Compound; Space group; Case; Functional; Result
Tl2MgSnTe4; I-42m; element: Tl; PBEsol, harmonic; DFT-PBEsol per-axis ⟨u²⟩^(1/2) of Tl at T = 298 K 0.195 Å
intermetallic Mn3Rh2Ir2; I4/mmm; -; PBE; "theoretical density 13.27 g cm⁻³; E_compound − E_competing phases 31 meV atom⁻¹; cohesive energy (E_coh) 5.63 eV/atom; electronic density of states at the Fermi level N(EF) 0.70 per eV per atom"
intermetallic Dy3Mg13; Im-3m; -; PBE; E_f -0.03 eV/atom
FeMo2O7; P-1; -; r²SCAN+U; magnetic moment per atom 0.40 μB/atom
CaPtTe; F-43m; -; PBE; "theoretical density 8.07 g cm⁻³; cohesive energy (E_coh) 4.26 eV/atom; electronic density of states at the Fermi level N(EF) 0.04 per eV per atom"
Sc3V2F15 (scandium vanadium fluoride); Amm2; -; r²SCAN+U; magnetic moment per atom 0.00 μB/atom
CaSi2CN2; Cm; -; r2SCAN; "theoretical density 3.28 g cm⁻³; cohesive energy (E_coh) 5.77 eV/atom"
K2PdSb2 (potassium palladium antimonide); Cmcm; -; r2SCAN; magnetic moment per atom 0.00 μB/atom
Cr2TiO5 (chromium titanium oxide); P-1; -; r²SCAN+U; computed direct gap Eg^dir 2.48 eV
Th2Pt3Si; P-1; pair: Pt Si; PET-MAD, in a cluster expansion on structures that the potential relaxed and DFT didn't; ordering energy ΔE_ord (CE trained on ML potential energies) 63 meV atom⁻¹
YTiSi (yttrium titanium silicide); P4/nmm; -; PBE; "largest atom-resolved magnetic moment 0.26 Bohr magnetons; spontaneous magnetization 0.03 T; unsigned degree of spin polarisation at EF 20 %; energy change from FM to the most stable non-FM ordering 4 meV per magnetic atom"
intermetallic LiScCuGa; F-43m; -; r2SCAN; E_f -0.44 eV/atom
HfFe4Si2 (hafnium iron silicide); Pnnm; -; r2SCAN; average volume per atom 13.0 Å³ per atom
CsRbO (cesium rubidium oxide); R-3m; -; rev-vdW-DF2; average volume per atom 30.8 Å³ per atom
intermetallic Cs2AgBi; P63/mmc; -; HSEsol; computed bandgap 0.00 eV
Tl2BrCl; Amm2; -; HSE06; computed direct gap Eg^dir 2.80 eV